MACE-MPA-0 (machine-learned potential) gives orthorhombic AuNiSn<sub>8</sub> [C222, no. 21] ((001)-plane biaxial strain: +3%) a volume of 26 Å³/atom.